First-principles data

When In substituting for Zr in Pb3Zr2TiO9 (space group Cm) (1 in 6) is calculated with r2SCAN meta-GGA, the unit-cell edge length a is 5.721 Å, the lattice parameter b is 17.17 Å, the unit cell dimension c is 4.306 Å, the ⟨d⟩ from the doped site to its 6 NNs is 2.172 Å and the relative change in volume per atom is 0.510 %. When InAl$_5$N$_5$As (space group No. 156) is calculated with r2SCAN meta-GGA, the unit-cell edge length a is 3.276 Å and the unit cell dimension c is 16.53 Å. When the point defect Na$_{Ti}$ in MoSi2-type Ti$_2$Pd (1 in 18) is calculated with r2SCAN meta-GGA, the unit-cell edge length a is 3.113 Å, the unit cell dimension c is 9.961 Å, the ⟨d⟩ from the doped site to its 14 NNs is 2.989 Å and the relative change in volume per atom is 1.010 %. When Au$_4$Ga$_3$Sn$_3$ (space group No. 156) is calculated with r2SCAN meta-GGA, the unit-cell edge length a is 4.369 Å and the unit cell dimension c is 13.00 Å. We ran r2SCAN meta-GGA on Mg$_3$PdGa$_2$Al$_3$ (space group No. 157) and found that its unit-cell edge length a is 6.825 Å and its unit cell dimension c is 3.939 Å. We ran r2SCAN meta-GGA on Sc$_4$O (space group No. 15) and found that its unit-cell edge length a is 6.474 Å, its lattice parameter b is 11.53 Å and its unit cell dimension c is 5.201 Å. When Ca$_3$Ir$_2$Ge$_4$ (space group No. 12) is calculated with GGA-PBEsol, the unit-cell edge length a is 10.88 Å, the lattice parameter b is 4.299 Å and the unit cell dimension c is 8.127 Å. We ran r2SCAN meta-GGA on the point defect Zr$_{Sc}$ (site 2 of 3) in ordered YSc$_{1.5}$Al$_{0.5}$N$_3$ (space group No. 5) (1 in 12) and found that its unit-cell edge length a is 5.645 Å, its lattice parameter b is 9.736 Å, its unit cell dimension c is 5.614 Å, its ⟨d⟩ from the doped site to its 6 NNs is 2.246 Å and its relative change in volume per atom is 0.205 %.